First-principles data

Task: estimate the r2SCAN+rVV10 result for Sn_Mo in 2H-MoSe2 (remark: the spin is unsure).
Answer: local moment on the Sn atom (charge -1, in its PAW sphere) 0.01 μB